First-principles data

crystal & space group & case & method & electron affinity [eV] \\
\hline
ordered PtS1.5Se0.5 & - & ultrathin sheet & HSE & 4.31 \\
Cd4ZnTe5 & Cm & (010) surface, 9.0 Å film & r²SCAN & 3.62 \\